orthorhombic Ag$_2$BaCa$_3$Ir$_2$N$_2$ (space group Fmmm, no. 69)
functional: GGA-PBEsol
bulk elastic modulus: 81 GPa

Cs2Rb2AuI3 (space group Cmmm)
functional: GGA-PBEsol
bulk elastic modulus: 10 GPa